When the reaction Ru(CH2CHCH2)2(cod)* → Ru(CH2CHCH2)(cod)* + CH2CHCH2* on Ru(0001) precovered with 10.1 H per nm² (1.59 nm² cell, cod: 1,5-cyclooctadiene) is calculated with r2SCAN+rVV10//rev-vdW-DF2 (remark: the same calculation in rev-vdW-DF2 missed its lab check on clean surfaces' barriers; the search may have missed a lower arrangement of the layer), the activation barrier relative to the adsorbed reactant is 0.70 eV.
When the reaction Ni(acac)2* → Ni(CH3C(O)CC(CH3)O)(acac)* + H* on Al/Ni-terminated NiAl(110) precovered with 11.0 H per nm² (1.64 nm² cell, acac: acetylacetonate) is calculated with harmonic transition-state theory on RPBE//rev-vdW-DF2 (remark: may be too fast, as any rise to the separated fragments isn't counted; the reactant is unbound in this method, so this means little), the decadic logarithm of the forward rate coefficient in s⁻¹ at 200 °C is -17.3, the decadic logarithm of the forward rate coefficient in s⁻¹ at 300 °C is -12.2 and the decadic logarithm of the forward rate coefficient in s⁻¹ at 400 °C is -8.6.
We ran RPBE//r2SCAN+rVV10 on the etch step CF4(g) → CF3 (on 3 Ni) + F (on 2 Ni) (CF4 breaking its C-F bond) on Ni (100) surface, no adsorbates (surface area of 0.96 nm² per cell) (remark: not checked against measurements) and found that its initial-state adsorption energy E$_{ads}$ (negative values indicate binding) is 0.16 eV and its energy of reaction, separated reactants to product is 0.29 eV.
We ran rev-vdW-DF2//r2SCAN+rVV10 on the ligand transfer F* + SiCl(CH3)3 → Cl* + SiF(CH3)3, which hands Cl to a top Al atom (originally bonded to 6 F) on α-AlF3(01-12) at its sixfold site (1.92 nm² cell) (remark: not checked against measurements; the product has a lower form) and found that its energy of the separated products relative to the separated reactants is 0.74 eV and its ΔE$_{des}$ of the gaseous product is 1.26 eV.
We ran HISS on N on O's site in rutile GeO2 (space group P42/mnm) (net spin 0 μB at charge +3 and 1 μB at charge +2) (remark: it has rearranged away from the named sites; one charge is never the lowest (negative U); the same atoms are lower as another defect; a lower electronic state was found; one vibration describes it poorly; such values missed their lab check) and found that its HR factor, q = +3, starting at the q = +2 geometry is 44, its effective phonon frequency ħΩ for charge state +3 in the +3/+2 configuration coordinate diagram is 56 meV and its effective phonon frequency ħΩ for charge state +2 in the +3/+2 configuration coordinate diagram is 44 meV.
When SiHCl$_{3}$ adsorbate on Co/Si-terminated CoSi(100) with a preadsorbed iPr-amd density of 1.3 nm⁻² (1.56 nm² cell, iPr-amd: N,N'-diisopropylacetamidinate) is calculated with rev-vdW-DF2 (remark: this method missed its lab check on clean surfaces; a pose with a barely broken bond is lower; an adsorbed state may be short-lived; it may split as it lands; the clean surface's cell may differ in width; it binds differently on the clean surface), the coverage-induced change in adsorption energy from the clean surface (positive if weaker) is 0.73 eV.
We ran HSE06-D3(BJ)//r2SCAN+rVV10 on the etch step (*O)3Si(NH2) + HF(g) → (*O)2SiF(NH2) + *OH (HF breaking the Si-O back bond, with a neighbouring group of the surface as the proton's relay) on α-cristobalite SiO$_{2}$(101) with 4.9 NH$_{2}$ per nm² (simulation cell of 1.63 nm²) (remark: the surface is metastable, as it has a lower form) and found that its computed initial thin-slab band gap including surface states is 6.05 eV, its E$_{HOMO}$ (slab, before reaction, vs. vacuum) is -6.70 eV, its vacuum-referenced lowest unoccupied eigenvalue of the slab prior to the step is -0.64 eV and its computed thin-slab band gap including surface states with the products adsorbed is 5.80 eV.
When the reaction SiH$_{2}$Cl$_{2}$* → SiHCl$_{2}$* + H* on Si-terminated Mo$_{3}$Si(110) precovered with 3.0 CO per nm² (in-plane cell area 1.35 nm²) is calculated with rev-vdW-DF2 (remark: not checked against measurements; an adsorbed state may be short-lived; it may split as it lands), the reaction energy for separately adsorbed reactants and products is 0.13 eV.
We ran harmonic transition-state theory on r2SCAN+rVV10//rev-vdW-DF2 on the reaction Cu(hfac)(cod)* + H* → Cu(cod)* + Hhfac* on Al/Cu-terminated θ-CuAl2(101) (Hhfac: hexafluoroacetylacetone (enol), cod: 1,5-cyclooctadiene, hfac: hexafluoroacetylacetonate) (remark: the same calculation in rev-vdW-DF2 missed its lab check on barriers; the saddle is only one stage's, and another may be higher; a lower path, on which other bonds change too, may exist; a much lower path may exist; DFT didn't follow the whole path) and found that its lg(k$_{f}$/s⁻¹) at 200 °C, site-normalised, unit coverages is -15.2, its lg(k$_{f}$/s⁻¹) at 300 °C, site-normalised, unit coverages is -10.3, its lg(k$_{f}$/s⁻¹) at 400 °C, site-normalised, unit coverages is -6.9 and its log10 of the reverse rate constant in s⁻¹ at 300 °C, per site at unit coverages is -8.9.
When Pca2₁ HfO$_{2}$ with 3.12% Be on cation sites, compensated by vacancies on 1.56% of O sites (+2% biaxially strained (111) film, disorder represented by a single Hf$_{31}$BeO$_{63}$ SQS, concerted polarization flip via Pbcm as the oxygens pass between cations from one side of their plane to the other) is calculated with DFT-PBEsol (remark: the same calculation in r2SCAN+rVV10 missed its lab check; real films switch at far lower fields), the intrinsic coercive field from the maximum slope of the switching path, forward is 19.7 MV/cm and the intrinsic coercive field from the maximum slope of the switching path, backward is 18.4 MV/cm.
We ran DFT-r2SCAN on a Ga atom (bonded to 4 O; 2.97 Å from the defect) at interstitial H (charge +1; as a hydroxyl; nearest metals Zn at 2.3 Å, Zn at 2.5 Å, Ga at 2.7 Å, Ga at 3.0 Å and In at 3.0 Å) in amorphous InGaZnO4 (cooled at 270 K/ps) (remark: such values missed their lab check; a learned potential made the glass) and found that its quadrupole interaction constant C_Q of the ⁷¹Ga nucleus is 14.3 MHz and its asymmetry η$_{Q}$ of the quadrupole coupling tensor is 0.54.
When an unsupported (101) nanosheet comprising 6 cationic layers of t-Hf$_{0.5}$Zr$_{0.5}$O$_{2}$ (P42/nmc) (indexed on a 3.6 × 3.6 × 5.2 Å cell, Hf and Zr in alternate planes, bare, doped with 1 N for O and 1 F for O per 45 Å² cell, dopants in the outermost cation layer) is calculated with r2SCAN+rVV10 (remark: this method missed its lab check; the doped film is only metastable; the doped film is only metastable with the dopants in the middle), the energy change on dopant segregation from the middle of the slab (negative if energetically preferred) is -0.875 eV per N.